DFT results

Within HSE06, Cs2KRbAgAuP2 (P1) (remark: doubtful: it includes the strain energy of another functional's geometry) is found to have a mixing energy relative to Cs2KRbAu2P2 and Cs2KRbAg2P2 in the Pm structure of 0.841 meV/atom.